## wurtzite GaN [P63mc], Ca on Ga's site next to interstitial H, charge +1, spin 1/2, about C1 symmetry, nucleus: Ga with 4 N at 1.93 to 1.95 Å, 4.69 Å from the atom with the most spin
DD-PBE0 on HSE06 geometries results
remark: the isotropic part lacks core polarization
A_iso(⁶⁹Ga): -16.1 MHz
b(⁶⁹Ga) (axial hf term, A∥ = a + 2b): 3.44 MHz